DFT results

| formula | case | method | net Bader charge on the adsorbate [e] | vacuum level shift on adsorption [eV] |
|---|---|---|---|---|
| CO adsorbed on α-cristobalite SiO2(101) with 4.9 Cl per nm² | coverage 0.61 per nm², intact | r²SCAN+rVV10 | 0.00 | 0.00 |